Computed values

TaW2VP4 (C2) by PBEsol → resistivity at 300 K 16.6 μΩ cm
tetragonal CuRuTi$_{4}$ (#123) by PBEsol → resistivity at 300 K 21.5 μΩ cm
tetragonal Cu$_{6}$PdRh (#123), in the unit cell of RhNiCu$_{6}$ by PBEsol → resistivity at 300 K 6.1 μΩ cm
Mg2PtAg (Fm-3m) by PBEsol → resistivity at 300 K 4.8 μΩ cm
tetragonal Mo$_{7}$Ta (#139) by r²SCAN → resistivity at 300 K 5.6 μΩ cm
monoclinic Ti$_{2}$Nb$_{2}$CN (#6) by r²SCAN → resistivity at 300 K 58.5 μΩ cm
monoclinic Ti$_{4}$CN$_{3}$ (#10) by PBEsol → resistivity at 300 K 24.8 μΩ cm
Y2GaSb4 (P-4m2) by PBEsol (remark: doubtful) → resistivity at 300 K 28.3 μΩ cm
tetragonal CuNi (#141) by PBEsol → resistivity at 300 K 5.6 μΩ cm
orthorhombic SnGaYLa (#38) by PBEsol → resistivity at 300 K 66.8 μΩ cm
trigonal Ti$_{5}$NbC$_{6}$ (#164) by r²SCAN → resistivity at 300 K 24.9 μΩ cm
Ir2PtCu2Al3 (Cmm2) by PBEsol → resistivity at 300 K 18.9 μΩ cm
tetragonal V$_{2}$Ta (#139), in the unit cell of ZrV$_{2}$ by r²SCAN (remark: doubtful) → resistivity at 300 K 72.5 μΩ cm
rhombohedral Ga$_{2}$AuLa (#166) by r²SCAN → resistivity at 300 K 27.0 μΩ cm
hexagonal YBa (#194) by r²SCAN (remark: doubtful: two programs disagree under PBEsol) → resistivity at 300 K 148.0 μΩ cm
orthorhombic NbMo$_{3}$ (#63) by r²SCAN → resistivity at 300 K 4.7 μΩ cm